Simulation summary

Task: estimate the HSE06-D3(BJ)//r2SCAN+rVV10 with a CCSD(T) cluster correction result for the etch step (*O)3SiBr + HCl(g) → (*O)2SiBrCl + *OH (HCl breaking the Si-O back bond) on α-cristobalite SiO₂(101) surface with 4.9 single silanols/nm² (A_cell = 1.63 nm²) (remark: r2SCAN+rVV10 missed its lab check on barriers).
Answer: reaction barrier measured from the adsorbed initial state 1.89 eV, E_TS (relative to separated reactants) 1.55 eV and E_a,rev 0.50 eV

Task: estimate the ωB97M-V//r2SCAN+rVV10 with a CCSD(T) cluster correction result for the reaction SiH2Cl* → SiH* + HCl(g) (elimination from an adsorbed fragment; the group's Cl leaves with one of its own H atoms) at the two atoms of one dimer (Ge-SiH2Cl and Ge-H) on H/Si(001)-(2×1), H-covered everywhere but the reaction site (in-plane supercell area 2.36 nm²) (remark: not checked against measurements).
Answer: E_a (relative to the path's starting point) 3.20 eV, energy barrier of the reverse surface reaction, from adsorbed products 0.48 eV and overall kinetic barrier for reaction and desorption (largest cumulative climb between any state and a later one) 3.20 eV

Q: What does RPBE//r2SCAN+rVV10 give for the reaction BH3(g) + H* → BH2* + H2(g) (exchange with a surface group; the two bonds swap partners) at a surface Si atom on H-covered Si(001)-2×1, strained by +3.0% in its plane (in-plane supercell area 2.51 nm²) (remark: not checked against measurements; a higher saddle may lie on the way; the saddle covers only a later part of the step)?
A: The activation energy with respect to the adsorbed reactant is 0.64 eV, the TS energy vs. separated reactants is 0.14 eV, the energy barrier of the reverse surface reaction, from adsorbed products is 0.03 eV and the overall kinetic barrier for reaction and desorption (largest cumulative climb between any state and a later one) is 0.64 eV.

Q: What does RPBE//r2SCAN+rVV10 give for the reaction O-H* + MoO2Cl2 → O-MoO2Cl* + HCl (first ligand exchange) on amorphous HfO₂ with 6.7 OH groups per square nanometer (in-plane supercell area 1.19 nm²) (remark: r2SCAN+rVV10 missed its lab check on barriers; one patch of a glass that a learned potential made; the saddle may be that of another motion)?
A: The activation energy with respect to the adsorbed reactant is 0.20 eV and the TS energy vs. separated reactants is 0.14 eV.

Q: What does optB88-vdW//r2SCAN+rVV10 give for the reaction N-H* + SiMe2(tBu)(NMe2) → N-SiMe2(tBu)* + HNMe2 (SiMe2(tBu)(NMe2) = (tert-butyl)(dimethylamino)dimethylsilane) on amorphous Si3N4 with 4.3 NH2 and 4.3 NH per nm² (1.16 nm² cell) (remark: r2SCAN+rVV10 missed its lab check on barriers; its edge-sharing tetrahedra may be unusually reactive; one patch of a glass that a learned potential made; the slab has a lower form)?
A: The energy barrier with respect to the adsorbed state is 1.57 eV and the apparent activation energy relative to the separated reactants is 0.71 eV.

Q: What does optB88-vdW//r2SCAN+rVV10 give for the reaction [C4H9S]* + Mo(NtBu)2(NMe2)2 → NMe2* + [C4H9S]Mo(NtBu)2(NMe2) (Mo(NtBu)2(NMe2)2 = bis(tert-butylimido)bis(dimethylamido)molybdenum) at a full inhibitor layer of butanethiol (bound by BuSH → C4H9S* + ½ H2; 5.9 per nm²), less one molecule per cell, on clean Mo(110) (in-plane cell area 1.54 nm²) (remark: not checked against measurements; an inhibitor lifts off the surface, over an unknown barrier; from a constrained structure, not a true saddle; its electronic state is in doubt)?
A: The energy barrier with respect to the adsorbed state is 6.13 eV.

Q: What does RPBE//r2SCAN+rVV10 give for the reaction Ru(EtCp)2 → C14H17Ru* + H* (by C-H scission; Ru(EtCp)2 = bis(ethylcyclopentadienyl)ruthenium) on bare WC(0001), ending in W (in-plane cell area 0.88 nm²) (remark: r2SCAN+rVV10 missed its lab check on barriers; crowded by its periodic images; the adsorbed molecule has a nearly broken bond)?
A: The energy barrier with respect to the adsorbed state is 0.49 eV.

Q: What does rev-vdW-DF2//r2SCAN+rVV10 give for the reaction CH3* + H* → CH4(g) (recombinative desorption) at an atom of a step's edge and a top atom bonded to it (Si-CH3 and C-H) on H-covered 4H-SiC(0001̄) with bilayer steps, apart from the reacting sites (in-plane supercell area 2.62 nm²) (remark: r2SCAN+rVV10 missed its lab check on barriers)?
A: The barrier height is 3.28 eV and the energy barrier of the reverse surface reaction, from adsorbed products is 1.04 eV.

Q: What does HSE06-D3(BJ)//r2SCAN+rVV10 give for the reaction SiH3Me → SiH2Me* + H* (SiH3Me = methylsilane) on amorphous Al₂O₃ surface bearing 7.2 OH groups per nm² (in-plane cell area 1.11 nm²) (remark: r2SCAN+rVV10 missed its lab check on barriers; includes a surface proton's move; one patch of a glass that a learned potential made; the slab has a lower form)?
A: The energy barrier with respect to the adsorbed state is 1.04 eV.